- W(001)/o-Hf0.5Zr0.5O2/W(001) capacitor, Hf atom (bonded to 4 O at 2.08 to 2.29 Å and 2 W at 3.04 to 3.12 Å; 2.2 Å from the defect's centre; 2.4 Å into the orthorhombic Hf0.5Zr0.5O2 from the electrode's outer plane that the polarization points towards) at an O vacancy (2.0 Å into the orthorhombic Hf0.5Zr0.5O2 from the electrode's outer plane that the polarization points towards) in a stack: r²SCAN (remark: one small model of the interface) Hf Bader charge (ground state) 1.97 e, on-site electron population difference, core-hole state minus ground state, in bands within ~1 eV of EF 0.75
- bare Ir(111) surface, band of the antisymmetric deformation of CH3 bonded to Si (mixed with the antisymmetric deformation of CH3 bonded to N; umbrella of CH3 bonded to N; 5 modes per cell) at the reacting site after the step SiMe3* → SiMe2* + Me* (earlier: SiMe3(NMe2) dissociates at its bond to NMe2), simulation cell of 1.0 nm²: r²SCAN+rVV10 (remark: not checked against measurements; the product may have lower forms) IIR per cell (E ⊥ surface) 1.4 km/mol
- the reaction CH3CN* → CH2CN* + H* on Al/Co-terminated CoAl(110) precovered with 14.3 Al per nm², 0.91 nm² cell: rev-vdW-DF2 (remark: not checked against measurements) ΔEr (each adsorbed species calculated separately) -0.32 eV
- β-Si3N4(0001) with 6.0 NH2 and 6.0 NH per nm², band of the Si-N stretch of NH2 bonded to Si (mixed with the motion of the slab's own bonds; the lower in wavenumber of 2 such; one mode per cell) at the reacting site after the step N-H* + Hf(NMe2)4 → N-Hf(NMe2)3* + HNMe2, 1.5 nm² cell: PBEsol (remark: such values missed their lab check in r2SCAN+rVV10; the product may have lower forms; less sure, as it couples to atoms that were held) harmonic wavenumber 794 cm⁻¹
- MgF2(110) facet, reaction Mg* + 2 F* + 2 iPrOH(g) → Mg vacancy + Mg(OiPr)2(g) + 2 HF(g) at a top Mg atom (originally bonded to 5 F), cell area 1.58 nm²: HSE06-D3(BJ)//r²SCAN+rVV10 (remark: r2SCAN+rVV10 missed its lab check on which materials etch) overall reaction energy, normalised to the number of atoms removed 7.22 eV
- SiC in P63mc, #186, O_i at the 90° Si-core Shockley partial in the basal plane, 4H polytype, Burgers vector 1/3⟨1-100⟩, line along ⟨11-20⟩, glide plane (0001), core structure: glide set, with the double-period reconstruction, one defect per 12.3 Å of line: dielectric-dependent r²SCAN hybrid on r²SCAN geometries (remark: the same calculation in r2SCAN missed its lab check in Si) defect–dislocation interaction energy at defect charge q = 0, with attraction counted as positive 3.48 eV
- hydroxylated monoclinic ZrO2(001), with 7.5 bridging OH per nm², Hf atom (in C8H26HfN4; bonded to 4 N, and to 2 O of the surface) of reacted Hf(NMe2)4 (turned into C8H26HfN4 (with H2 from the slab, on O)), coverage 0.93 per nm²: PBEsol ΔSCF on r²SCAN+rVV10 geometries (remark: its lab check passed, but had no case like this; its calibration, in a metal, may not carry over; other products may be lower; less sure for a transition metal in a compound) EB(Hf 4f7/2) (adsorbate-free surface E_vac = 0, calibrated to one experimental line) 20.48 eV
- a Ge vacancy near the interface of SiO2 on Si0.5Ge0.5(001) strained to Si, 2.1 Å into the Si0.5Ge0.5 from interface 1, at a site bonded to 2 Ge + 2 Si: HISS (remark: one site in one model; shallow levels aren't counted; the defect moves or rebonds away from this site; includes a wider rearrangement of the stack; the carrier is trapped on other atoms nearby; its rebonding leaves an atom further out short of a bond) energetically favoured charge state with EF at the top of the Si0.5Ge0.5 valence band 0.00 e, q (EF at Si0.5Ge0.5 CBM) -2 e
- HfN in Fm-3m, #225, unsupported (100) film with a thickness of 0.9 nm, made, 4-layer slab: PBEsol on rescaled r²SCAN geometries (remark: not checked against measurements) energy ΔE above the bulk crystalline phase (T = 0 K) 0.283 eV per atom, excess energy normalized by the nominal surface area at 0 K 1.80 J m⁻²
- HfAu3 in Pmmn, with the a axis shorter than b: r²SCAN (remark: not checked against measurements) SF, summed over both spins 21.7 Å⁻², mean Fermi velocity vF 6.57 ×10⁵ m/s, N(EF) 0.393 states/(eV atom)
- Cl-covered Ru(10-10) at a coverage of 8.7 Cl atoms/nm², starting from the clean surface, removal of one surface atom as Ru(g), cell area 0.92 nm²: r²SCAN+rVV10 (remark: not checked against measurements; an upper bound; r2SCAN+rVV10's magnetism here may be an artefact) ΔE_removal at the most favorable site found, with any ligands drawn from the surface 7.30 eV
- AlF(ads) → Al(ads) + F(ads) on Ni2Al3(10-11) (Al termination): optB88-vdW//rev-vdW-DF2 (remark: this method puts whole depositions too far uphill) ΔEr (each adsorbed species calculated separately) -0.23 eV
- bare β-Mo2N(001), ordered monolayer of the thiol C8H18S (R-SH → RS* + ½ H2, R = octyl), 5.54 molecules per nm², 1 per cell: r²SCAN+rVV10 on rev-vdW-DF2 geometries (remark: not checked against measurements; r2SCAN+rVV10's magnetism here may be an artefact) substrate work function before coating 3.81 eV
- N vacancy close to the Si3N4/Al0.25Ga0.75N interface for the two polar orientations of Al0.25Ga0.75N, 1.5 Å inside a-Si3N4, from interface 1, the metal face (0001) of Al0.25Ga0.75N against Si3N4, site with 1 Ga + 2 Si neighbours: HSE06 (remark: one site in one model; the defect moves or rebonds away from this site) net spin moment, q = -1 0.00 Bohr magnetons, minimum silicon–silicon separation across the vacancy in the -1 charge state 2.44 Å
- Si2CN4 in Aea2, #41, Sc incorporated on the Si sublattice: DD-RSH-CAM (remark: less sure for a partly filled d or f shell; a charge may not be stable; the carriers may be the host's own; this method missed its lab check) double acceptor level (1−/2−) above Ev 7.24 eV, double acceptor level (1−/2−) below Ec 0.22 eV
- monoclinic HfO2 in P21/c, #14, complex formed by La incorporated on the Hf sublattice and W incorporated on the Hf sublattice, charge -1, spin 1, about C1 symmetry, nucleus: Hf with 7 O at 2.05 to 2.26 Å, 3.4 Å from the atom with the most spin: HSE06 (remark: hardly checked against measurements for such a metal; the isotropic part lacks core polarization) ¹⁷⁷Hf A-tensor eigenvalue of smallest magnitude 6.24 MHz, hafnium-177 hyperfine interaction tensor eigenvalue with the middle absolute value 6.69 MHz, ¹⁷⁷Hf principal hyperfine coupling constant (largest in magnitude) 7.06 MHz
- HfSiO4 in I41/amd, #141, complex formed by F incorporated on the O sublattice and N incorporated on the O sublattice, defect charge of 0: r²SCAN (remark: such values missed their lab check, which had only other elements) initial-state Hf 4f core-level binding energy shift relative to the pristine crystal for an atom 2.0 Å from the defect center -0.28 eV, initial-state Hf 4f core-level binding energy shift relative to the pristine crystal for an atom 3.3 Å from the defect center -0.45 eV, initial-state Hf 4f core-level binding energy shift relative to the pristine crystal for an atom 3.4 Å from the defect center 0.28 eV
- the reaction ZrI4(g) + 7/4 [AlI3]2(g) + 13/2 H2(g) → ZrAl3(s) + 1/2 AlI3(g) + 13 HI(g): RPBE//rev-vdW-DF2 (remark: this method missed its lab check, putting depositions too far uphill) ΔEel for the reaction 12.29 eV, reaction free energy at 200 °C with each gas at 1 bar 8.87 eV, reaction free energy at 300 °C with each gas at 1 bar 8.24 eV, reaction free energy at 400 °C with each gas at 1 bar 7.63 eV
- hydroxylated α-cristobalite SiO2(101) (single silanols, 4.9 OH/nm²), band of the Ta-O stretch of OH bonded to Ta (the lower in wavenumber of 2 such; one mode per cell) at the reacting site before the step Ta-O-H* + HfCl4 → Ta-O-HfCl3* + HCl (earlier: TaCl5 binds at O-H and loses Cl as HCl, then H2O replaces the grafted group's Cl with OH, releasing HCl (four times)), simulation cell of 1.6 nm²: PBEsol (remark: not checked against measurements; rough, from few k-points) infrared intensity per cell, sum of the two in-plane polarizations 83 km/mol
- COOH* → CO2* + H* on Al/Cu-terminated η2-CuAl(001) (axes b < c < a): optB88-vdW//rev-vdW-DF2 (remark: not checked against measurements) ΔEr (each adsorbed species calculated separately) -0.66 eV
- near-interface V_O–N complex for SiO2 on polar-face 4H-SiC, 0.9 Å inside the amorphous SiO2 layer from interface 1, which it forms with the Si face ((0001)) of 4H-SiC: HSE06 (remark: one site in one model) net spin moment, q = 0 1 Bohr magnetons, nearest-neighbor distance of the N atom, to Si, charge state 0 1.691 Å, partial charge of the nitrogen atom from intrinsic atomic orbitals, charge state 0 -0.78 e, largest local magnetic moment by Hirshfeld analysis, on N, charge state 0 0.72 Bohr magnetons
- MoC in P-6m2, #187, Au at an interstitial site: PBEsol on r²SCAN geometries (remark: not checked against measurements; it pushes an atom of C off its site) Au defect formation energy (reference: elemental bulk Au) 11.15 eV
- gaseous Hf(OMe)4(py), name: tetramethoxo(pyridine)hafnium: ωB97X-D3(BJ) largest O–Hf–O bond angle 120 deg
- Mg_2 cluster on the clean wurtzite ZnO(10-10) surface: r²SCAN+rVV10 (remark: this method missed its lab check; reactions weren't searched for, so a lower one may exist) energy of the surface-bond-breaking configuration relative to the lowest-energy intact configuration -0.23 eV